Simulation summary

| formula | case | method | remark | Hf 4f7/2 binding energy (referenced to the vacuum level of the adsorbate-free surface, calibrated to one measured line) [eV] |
|---|---|---|---|---|
| HfO2(001) (monoclinic, clean surface) | surface Hf atom (bonded to 6 O, and to O of the adsorbate; 1.1 Å below the adsorbate-free surface's top heavy atom) beside intact adsorbed EtOH, adsorbed at a surface density of 0.95 × 10¹⁴ per cm² | HSE06 ΔSCF on r2SCAN+rVV10 geometries | its lab check passed, but had no case like this; the surface is metastable, as it has a lower form; its calibration, in a metal, may not carry over; at best metastable, as a reacted form is lower; less sure for a transition metal in a compound | 22.23 |